Calculated properties

We ran PBEsol on monoclinic BaPbHf2O6 (No. 8) (remark: doubtful: it relaxed to a cell whose proportions differ from the given one's by over 8%) and found that its energy of formation is -2.99 eV/atom.
When monoclinic ZrWGe4 (No. 3) is calculated with optB88-vdW (remark: doubtful: it includes the strain energy of another functional's geometry), the energy of formation is -0.07 eV/atom.
When tetragonal TiVO4 (No. 119) (F222 before optimization) is calculated with WC (remark: doubtful: it includes the strain energy of another functional's geometry), the energy of formation is -2.83 eV/atom.
We ran rSCAN on tetragonal Sr2HfNbO6 (No. 123) and found that its energy of formation is -3.36 eV/atom.
When rhombohedral In4BAsSb4 (No. 166) is calculated with r²SCAN, the energy of formation is 0.21 eV/atom.
When monoclinic Pt4Ni4GeSi7 (No. 6) is calculated with SevenNet-0 (machine-learned potential), the energy of formation is -0.58 eV/atom.
When orthorhombic Eu2Cu3P2As2 (No. 72) is calculated with PBE+U, the energy of formation is -0.58 eV/atom.
When ReMoO6 (P4/mmm) is calculated with PBEsol, the energy of formation is -1.85 eV/atom.